Calculated properties

The Zn_{i} defect in wurtzite AlN (net charge +2 e) was studied in r²SCAN + T-matrix (remark: not checked against measurements; the defect's scattering is probably a little low; a charged defect's resonance can depend on the cell's size), where its frequency of the lowest phonon-scattering resonance, sharp or broad, determined from scattering phase shifts equals 3.0 THz.
Within PBEsol (partly with r²SCAN force constants) + T-matrix, the W_{Si} defect in 4H-SiC (4H, Si(k) site, charge state +1, 1 unpaired electron) (remark: not checked against measurements; the defect's scattering is probably a little low; a charged defect's resonance can depend on the cell's size; leaves out scattering by the defect's spin or reorientation; rough, as its electronic state depends on the k-points; the force constants are rough; sensitive to a small gap between the defect's levels) is found to have a frequency of the lowest phonon-scattering resonance, sharp or broad, determined from scattering phase shifts of 1.9 THz.
Mo on Hf's site in monoclinic HfO2 (space group P21/c) (charge +2) was studied in PBEsol (partly with r²SCAN force constants) + T-matrix (remark: not checked against measurements; the defect's scattering is probably a little low; a charged defect's resonance can depend on the cell's size; the host's anharmonic force constants fit less well than usual), where its frequency of the lowest phonon-scattering resonance, sharp or broad, determined from scattering phase shifts equals 6.2 THz.
Within HSE06 (partly with r²SCAN force constants) + T-matrix, the P_{O} defect in β-Ga2O3 (space group #12) (threefold-coordinated O site (two tetrahedral Ga neighbors), +1 charge state, P relaxed off-site) (remark: not checked against measurements; the defect's scattering is probably a little low; a charged defect's resonance can depend on the cell's size) is found to have a frequency of the lowest phonon-scattering resonance, sharp or broad, determined from scattering phase shifts of 2.6 THz.